DFT results

Calculations on Ga2AlN3 [P3m1] with rVV10 yield a volume of 12 Å³ per atom.
With r2SCAN+SOC, we obtain for AsBiLa3Sb [C2/c] (under 1.5 GPa) a N(E) within ~0.4 eV of E_F of 0.167 states/eV per atom.
With HSE06, we obtain for In2SnF4 [I4/mmm] (on the lattice of In2PbF4) (remark: doubtful: a control may not isolate what it is meant to, or may not be quite as described) a calculated electronic band gap of 1.8 eV.
With r2SCAN+rVV10, we obtain for PbS2Zn [Pmn21] a m_h* (harmonic average over directions) of 0.352 m0.